First-principles data

InPt<sub>6</sub>Pd<sub>2</sub> (Imm2, orthorhombic), +2.25% isotropic strain within the (100) plane / r2SCAN meta-GGA / average DOS within approximately ±0.2 eV of the Fermi level 0.939 states/eV per atom / elastic strain energy 7.588 meV/atom / average of the two in-plane principal stresses (tension taken as positive) 3.266 GPa
BaMgAg (P4/nmm) / DFT (PBEsol) / single-crystal elastic constant C33 24.48 GPa / single-crystal elastic constant C44 10.90 GPa / Hill-averaged Poisson ratio 0.376 / longitudinal wave speed c<sub>L</sub> in a polycrystal 2.608 km s⁻¹ / polycrystalline transverse sound velocity 1.163 km s⁻¹ / θ<sub>D</sub> from the mean sound velocity 125.6 K